Simulation summary

crystal; symmetry; case; method; remark; result
the gas-phase dissociative ionization e⁻ + MoF5Cl → MoF5 + Cl⁺ + 2 e⁻; -; -; r2SCAN-D4//ωB97X-D3(BJ); not checked against measurements; 0 K thermochemical threshold energy 15.55 eV
4H-SiC (11-20) surface with the remaining sites H-covered; -; "reaction C3H8(g) → CH(CH3)2* + H* (dissociative adsorption; CH(CH3)2 goes to the Si atom and H to the C atom) at two bonded surface atoms (bare Si and bare C), 1.07 nm² cell"; r2SCAN+rVV10; not checked against measurements; "adsorption energy before reaction, E(adsorbed) − E(separated) -0.42 eV; reaction energy with the separated reactants as the zero of energy, to the product -2.39 eV"
NaAg2; Fd-3m; r2SCAN structure; r2SCAN + Boltzmann transport with a constant mean free path; this method missed its lab check; normal Hall coefficient at 295 K (low field, negative for n-type conduction) -1.71 ×10⁻¹⁰ m³/C
gas-phase Pd(PF3)2⁺ production via e⁻ + Pd(PF3)3 → Pd(PF3)2⁺ + PF3 + 2e⁻; -; -; B2GP-PLYP-D3(BJ)//ωB97X-D3(BJ); not checked against measurements; 0 K thermochemical threshold energy 9.74 eV
diamond cubic Si; Fd-3m; Ge on Si's site next to Zn on Si's site, charge +1, spin 3/2, about C3v symmetry, nucleus: Si with 4 Si at 2.36 Å, 5.92 Å from the atom with the most spin, mean of 3 alike; PBEsol on HSE06 geometries; "the ground state is unsure; probably depends on the cell's size; sensitive to the k-mesh; the isotropic part lacks core polarization"; "isotropic hyperfine constant a(²⁹Si) -2.64 MHz; b(²⁹Si) (A∥ = a + 2b) -1.27 MHz"
gaseous BrF5; -; name: bromine pentafluoride; ωB97X-D3(BJ); -; "distance from the Br centre to the nearest ligand F atom 1.706 Å; maximum Br–F distance (central atom to ligand) 1.763 Å; smallest fluorine–bromine–fluorine angle 84 °; maximum bond angle θ(F-Br-F) 169 °"
tetragonal BaTiO3 (barium titanium oxide); P4mm; tetragonal perovskite structure, in tension along [110], other stresses relaxed; DFT (r2SCAN); in r2SCAN the structure is unstable, or nearly so, even before it's strained; "interatomic distance of the most elongated Ba-O neighbor pair at 42.5% strain in tension 4.002 Å; interatomic distance of the most elongated Ba-O neighbor pair at 45% strain in tension 4.072 Å; interatomic distance of the most elongated Ba-O neighbor pair at 47.5% strain in tension 4.142 Å; interatomic distance of the most elongated Ba-O neighbor pair at 50% strain in tension 4.212 Å; interatomic distance of the most elongated Ba-O neighbor pair at 52.5% strain in tension 4.283 Å"
fluorinated α-phase Al2O3(0001) with 10.2 F per square nanometre; -; reaction Al* + 3 F* + H2(g) → Al vacancy + AlHF2(g) + HF(g) at a top Al atom (originally bonded to 3 F and 3 O), in a rebuilt form of the surface, 1.37 nm² cell; RPBE//r2SCAN+rVV10; "r2SCAN+rVV10 missed its lab check on which materials etch; the starting site has a lower form; the surface has many rebuilt forms, and lower ones may exist"; overall reaction energy per removed atom 4.27 eV